DFT results

MACE-MPA-0 (machine-learned potential) run on Ti2Ru3Ir3Al4 (No. 44), Fe on the Ir site (Fe_Ir) (next to 6 Al, 4 Ir, 2 Ru and 2 Ti), 1 out of 6 finished: substitution energy = 1.2 eV
r2SCAN meta-GGA run on ordered Mg0.2Cd0.8O (001) (No. 139), film 11.5 angstroms in thickness finished: surface energy = 0.7 J/m2
DFT (PBEsol) run on FeCo3 (P-3m1), (10-10) surface, 4.2 Å film finished: work function = 4.8 eV
r2SCAN meta-GGA run on MgSn5 (No. 189) finished: density of states within about 0.2 eV of the Fermi level = 0.494 states/eV per atom
r2SCAN meta-GGA run on VW3CN3 (No. 156) finished: volume = 10 Å³/atom
r2SCAN meta-GGA run on Mo2P3 (No. 187) finished: lattice constant a = 3.313 Å, lattice constant c = 8.196 Å
PBEsol+D3 run on MgLa2GeO6 (R-3), Pb substituting for La, 1 in 6 finished: net spin moment of the cell = 0.992 μB, largest spin moment on one atom = 0.204 μB
r2SCAN meta-GGA run on KLiS (11-20) (No. 194), film 8.3 angstroms in thickness finished: electron affinity = 1.4 eV
DFT (PBEsol) run on double perovskite Sr2GdRuO6, neutral Sr-on-Ru antisite (Sr_Ru), supercell size: 40 atoms, reference: pure elements (remark: not the ground state) finished: formation energy = 1.1 eV
DFT (PBEsol) run on Fe5Si (No. 65), Ga on the Si site (Ga_Si), 1 out of 6 finished: lattice constant a = 2.798 Å, lattice constant b = 11.81 Å, lattice constant c = 3.890 Å, mean distance from the doped site to its 8 nearest neighbours = 2.451 Å, change in volume per atom = 0.724 %
HSE06 hybrid DFT run on NbNiAs, (100) film, about 9 Å thick finished: density of states within about 0.2 eV of the Fermi level = 0.427 states/eV per atom
HSE06+D3(BJ) run on Hf2SeTe3 (Pm), sheet, 1 layer (remark: doubtful) finished: theoretical smallest direct gap = 0.370 eV
HSE06 hybrid DFT run on CrMo2CN2 (No. 187), S on the N site (S_N), 1 out of 8 (remark: doubtful: it includes the strain energy of another functional's geometry) finished: substitution energy = -2.9 eV
HSE06 hybrid DFT run on CsLiFeS2 (No. 67), Br on the S site (Br_S), 1 out of 12 (remark: doubtful: the cells may be in different spin or electronic states, so their differences needn't come from the stated change) finished: substitution energy = -0.1 eV
HSE06 hybrid DFT run on ordered Sc0.5In0.5N (No. 26) finished: formation energy = -0.9 eV/atom
r2SCAN meta-GGA run on AlB2-type NbB2, Ni on the Nb site (Ni_Nb), 1 out of 8 finished: density of states within about 0.4 eV of the Fermi level = 0.273 states/eV per atom
SOGGA run on Pt3O4 (Pm-3n) finished: formation energy = -0.5 eV/atom; vs observed: Pt3O4 (phase not stated): formation enthalpy = -0.242 eV/atom (298 K)
DFT (PBEsol) run on RbKCd2As2 (P-3m1), (11-20) surface, 4.5 Å film finished: theoretical band gap = 1.1 eV
DFT-LDA run on Mg2Zr2Zn (001) (No. 139), film 10.3 angstroms in thickness finished: work function = 3.1 eV
HSE06 hybrid DFT run on Ni2AuSn (No. 139), As on the Sn site (As_Sn), 1 out of 8 (remark: doubtful) finished: density of states within about 0.4 eV of the Fermi level = 0.350 states/eV per atom
DFT (PBEsol) run on Ba3Pd3Cu (C2/m) finished: formation energy = -0.4 eV/atom
PBEsol+DMFT run on YSi3 (No. 139), Ru on the Y site (Ru_Y) (17-fold site), 1 out of 8 finished: largest lasting moment of a d shell in the paramagnet = 0.104 μB, largest instantaneous moment of a d shell = 1.454 μB
DFT (PBEsol) run on ErCo2Ge2 (I4/mmm) finished: volume = 15 Å³/atom
DFT (PBEsol) run on HfNi2B2 (No. 139), neutral Ni vacancy (V_Ni), supercell size: 25 atoms, reference: pure elements finished: formation energy = 2.7 eV